First-principles data

| Crystal | System | Method | Remark | Quadrupole coupling C_Q of ¹⁷O [MHz] |
|---|---|---|---|---|
| melt-quenched amorphous InGaZnO₄ (quench rate 270 K/ps) | O atom (bonded to 1 In, 1 Ga and 1 Zn; 3.11 Å from the defect) at interstitial H (charge -1; as H on metal; nearest metals Ga at 1.6 Å, Ga at 2.0 Å, In at 2.6 Å, Zn at 3.5 Å and Zn at 3.5 Å) | LAK on r²SCAN geometries | such values missed their lab check; a learned potential made the glass; usually not the lowest form at this charge | 4.31 |